Simulation summary

r2SCAN+U gives Sr3YCr2O8 (space group P1) a stiffness coefficient c45 of 1.3 GPa, a stiffness coefficient c46 of 0.9 GPa and a stiffness coefficient c56 of 0.7 GPa.
Experiment gives Cs2O (R-3m) a density of 4.6 g/cm³ (anti-CdCl2 type, powder, directly observed, not X-ray density). r2SCAN+rVV10 predicts that anti-CdCl2-type Cs2O has a shear modulus of 6.3 GPa, an E-modulus of 16.5 GPa, a Poisson ratio (ν) of 0.31, a crystallographic density D_x of 4.89 g/cm^3, a bulk modulus B of 13.9 GPa and a universal anisotropy index A^U of 0.47.
DFT-r2SCAN gives CaCoNiSi2 (space group I-4m2) a shear modulus of 75.2 GPa, an E-modulus of 183 GPa, a Poisson ratio (ν) of 0.22, a crystallographic density D_x of 4.71 g/cm^3, a bulk modulus B of 109 GPa and a universal anisotropy index A^U of 0.16.
DFT-r2SCAN predicts that Fr2RbIrF6 (space group Fm-3m) has a formation energy per atom of -2.5 eV per atom.
As measured, Co(OH)2 (P-3m1) has a formation enthalpy of -539.7 kJ/mol (298 K). r2SCAN+U+rVV10 gives Co(OH)2 (space group C2/m) a formation energy per atom of -1.2 eV per atom.
DFT-r2SCAN predicts that La2CoGa6 (space group Fm-3m) has a net magnetization of 0.0 μB per atom.
DFT-r2SCAN predicts that BaPtIn4 (space group Pmma) has an interband imaginary permittivity ε″ at 0.5 eV of 26, an interband imaginary permittivity ε″ at 0.75 eV of 36, an interband imaginary permittivity ε″ at 1 eV of 44, an interband imaginary permittivity ε″ at 1.25 eV of 43, an interband imaginary permittivity ε″ at 1.5 eV of 36 and an interband imaginary permittivity ε″ at 2 eV of 25.
DFT-r2SCAN gives ZrCo2Zn (space group Fm-3m) a volume of 14 Å³ per atom.
r2SCAN+rVV10 predicts that Ba3Au4As4 (space group C2/m) has an unscreened Drude plasma energy of 1.80 eV, a lowest principal unscreened plasma frequency of 1.44 eV, a lowest plasmon energy ħω_pl of 11.83 eV, a solar absorptance of an opaque sample of 56 %, a light transmittance τ_v of a 10 nm layer of 31 % and a hyperbolic bandwidth of 0.00 eV.
DFT-r2SCAN predicts that SrZn6Ga4 (space group P-6m2) has a plasma frequency of 5.14 eV, an rms Fermi velocity ⟨v_F²⟩^(1/2) of 8.81 ×10⁵ m/s, a figure of merit ρ_0λ of 17.4 ×10⁻¹⁶ Ω m², a minimum plasma frequency of 4.93 eV, a largest principal value of ω_p of 5.56 eV and a ρ × λ (best axis) of 14.3 ×10⁻¹⁶ Ω m².
r2SCAN+rVV10 predicts that TlScTe2 (space group P63/mmc) has a n(Tl 6s) per atom summed over filled states of 1.9, an occupied Tl 6s band centre relative to the VBM of -5.82 eV, a n(Tl 6p) per atom summed over filled states of 1.0, a n(Sc 3d) per atom summed over filled states of 1.7, an occupied Sc 3d band centre relative to the VBM of -2.91 eV and a n(Te 5s) per atom summed over filled states of 1.7.
r2SCAN+rVV10 shifted to the HSE06 gap predicts that C13H18O3 (space group P21) has an E_onset (direct absorption, α = 1/μm) of 5.51 eV, a calculated E_onset − E_g of 0.06 eV, an E_onset (direct absorption, α = 10/μm) of 5.55 eV, a linear absorption coefficient (direct transitions, 589 nm) of 0.00 per μm and a η_max of an ideal 0.5 μm thick solar cell (direct transitions only) of 0.0 %.
DFT-r2SCAN predicts that Sr3MgSb2O9 (space group P-3m1) has a CBM effective mass of 0.31 m₀.
DFT-r2SCAN predicts that Ca3Sn5 (space group Cmcm) has a CIE 1976 lightness of 84, a CIELAB a* (+ red, − green) of -2, a yellowness (b*) of 4 and a C*_ab of 4.
r2SCAN+rVV10 shifted to the HSE06 gap predicts that Ba2GeAs2 (space group P21/c) has a static index of refraction (electronic only) of 3.25, an ε_∞ of 10.6, a 589 nm refractive index of 3.71, a long-wavelength birefringence of 0.337, a Δn(589 nm) of 1.006 and an E_onset (direct absorption, α = 1/μm) of 1.21 eV.
DFT-r2SCAN gives Mg2Ir5AlB2 (space group P4/mbm) a bulk modulus B of 234 GPa.